First-principles data

Q: What does HSE06 give for a Si antisite on the N site neighboring an interstitial H atom (Si_N–H_i) in beta-Si3N4 (P63/m) (charge -1, spin 1/2, on the N site with 3 Si at a mean 1.74 Å, about C1 symmetry, nucleus: N with 3 Si at 1.72 to 1.77 Å, 3.63 Å from the atom with the most spin) (remark: this charge is never the stable one)?
A: The ¹⁴N A-tensor eigenvalue of smallest magnitude is 11.3 MHz, the intermediate-magnitude principal value of the ¹⁴N hyperfine tensor is 11.3 MHz, the ¹⁴N hyperfine A-tensor eigenvalue with the largest absolute value is 15.4 MHz and the core contribution to A_iso(¹⁴N) is -1.03 MHz.

Task: estimate the HSE06 result for the Al self-interstitial (Al_i) in wurtzite AlN (charge +2, spin 1/2, about C3v symmetry, nucleus: N with 4 Al at 1.88 to 1.90 Å, 4.72 Å from the atom with the most spin, mean of 3 alike) (remark: this charge is never the stable one; rough, as it's sensitive to the k-mesh).
Answer: ¹⁴N A-tensor eigenvalue of smallest magnitude 2.91 MHz, intermediate-magnitude principal value of the ¹⁴N hyperfine tensor 2.92 MHz, ¹⁴N hyperfine A-tensor eigenvalue with the largest absolute value 3.34 MHz and core contribution to A_iso(¹⁴N) -0.04 MHz